AlInPSb in P3m1, no. 156, neutral vacant Al site (Va_Al), supercell of 36 atoms by DFT (PBEsol) (remark: doubtful) → net spin moment of the cell 0.373 μB, largest spin moment on one atom 0.036 μB
LaLuO3 (lanthanum lutetium oxide) in P3m1, no. 156, Hf atom occupying a Lu lattice site (Hf_Lu) (site 2 of 3), 11.1% Hf doping by DFT (PBEsol) (remark: doubtful: the moment doesn't fit the electron count, so bands are partly filled on this k-mesh) → net spin moment of the cell 0.651 μB, largest spin moment on one atom 0.061 μB
BN in P-6m2, no. 187, Si atom occupying a N lattice site (Si_N) (site 2 of 2), 1 out of 18 by rev-vdW-DF2 → net spin moment of the cell 1 μB, largest spin moment on one atom 0.250 μB
Li2O in R-3m, N substituting for O, under +2% of biaxial strain in the (111) plane, 12.5% N by DFT (PBEsol) → net spin moment of the cell 1 μB, largest spin moment on one atom 0.616 μB
MgCa3LiB3N6 in R-3m, no. 166, C atom occupying a N lattice site (C_N), 1 out of 12 by r2SCAN meta-GGA → net spin moment of the cell 1 μB, largest spin moment on one atom 0.196 μB
Mg2ZnO3 (magnesium zinc oxide) in P-3m1, no. 164, Cu atom occupying a Zn lattice site (Cu_Zn), 1 out of 9 by r2SCAN+D4 → net spin moment of the cell 1 μB, largest spin moment on one atom 0.667 μB
GeSi2N4 in P21/m, no. 11, O atom occupying a N lattice site (O_N) (site 2 of 4), 1 out of 16 by PBE+D3 → net spin moment of the cell 0.999 μB, largest spin moment on one atom 0.320 μB
GaBSb2 in P-4m2, no. 115, neutral B self-interstitial (B_i), supercell of 32 atoms by DFT (PBEsol) → net spin moment of the cell 0.997 μB, largest spin moment on one atom 0.122 μB
PbSnSTe in R3m, neutral Te vacancy, 28-atom cell by mBJ (remark: doubtful) → net spin moment of the cell 0.251 μB, largest spin moment on one atom 0.019 μB
ordered Ge1.5Si1.5N4 in P-6, no. 174, neutral antisite N on the Ge sublattice (N_Ge), supercell of 28 atoms by DFT (PBEsol) → net spin moment of the cell 0.999 μB, largest spin moment on one atom 0.338 μB
ordered Ge0.25Si0.75O2 in P2/m, no. 10, Bi atom occupying a Si lattice site (Bi_Si) (site 2 of 2), 1 out of 12 by r2SCAN meta-GGA → net spin moment of the cell 1 μB, largest spin moment on one atom 0.153 μB
ZnPtF6 in R-3, Mn substituting for Zn, 1 in 4 by PBE+U (remark: doubtful) → net spin moment of the cell 5 μB, largest spin moment on one atom 4.454 μB